Crystal, Space group, Method, εs
rhombohedral CuCa₂O₂I, R3̄m, DFT (PBEsol), 8.9